Q: What does DFT-PBEsol give for the (11-20) surface plane of MoWTaP3 in P3m1 (8.1 Å slab)?
A: The electronic DOS in a window of about ±0.2 eV centered on the Fermi energy is 0.749 states/eV per atom.

Task: estimate the DFT (LDA) result for an isolated sheet of tetragonal tin(II) oxide (2 layers thick).
Answer: energy of cleavage 0.58 J m⁻²

Q: What does DFT-PBE give for In4As3P in Cm?
A: The average distance d_avg from P to the 4 nearest atoms is 2.605 angstrom and the average distance d_avg from As to the 4 nearest atoms is 2.663 angstrom.

Task: estimate the r2SCAN+D4 result for a substitutional arsenic impurity at the sulfur site (site 2 of 5) in Zn3Hg2S5 in Cm (1/15 substitution) (remark: doubtful: it includes the strain energy of another functional's geometry).
Answer: energy of substitution 2.63 eV